Calculated properties

| Formula | Symmetry | Case | Functional | Remark | Surface formation energy [J/m2] |
|---|---|---|---|---|---|
| Ti4TaAl5 | P4/mmm | (110) surface, 7.9 Å film | r2SCAN+SOC | doubtful: it includes the strain energy of another functional's geometry | 1.9 |
| CoCu3Al6 | P3m1 | (11-20) surface, 8.1 Å film | WC | doubtful: it includes the strain energy of another functional's geometry | 1.6 |
| Ti2TaCo3 (001) surface | Imma | 11.8 Å thin film | DFT (PBEsol) | - | 2.5 |
| LaScPd2 | P4/mmm | (110) surface, 11.9 Å film | WC | doubtful: it includes the strain energy of another functional's geometry | 1.0 |
| ordered In0.5Ga0.5S (010) surface | P2_1/m | 5.5 Å thin film | PET-OMAD-S (machine-learned potential) | - | 0.3 |
| Zr2TiN (100) surface | Immm | 8.2 Å thin film | r2SCAN+SOC | doubtful: it includes the strain energy of another functional's geometry | 2.4 |
| La6Ag5Al (100) surface | Cmmm | 7.9 Å thin film | BLYP | doubtful: it includes the strain energy of another functional's geometry | 0.6 |
| RbSnInCl6 (11-20) surface | P312 | 10.6 Å thin film | PET-OMAD-S (machine-learned potential) | - | 0.1 |